DFT results

We ran r2SCAN on Ba2SrCaTi4O12 (space group I4/mmm) (remark: doubtful: the cell and its end members may not have kept one structure) and found that its energy of mixing from BaSrTi2O6 and BaCaTi2O6 in the P4/mmm structure is 1.060 meV/atom.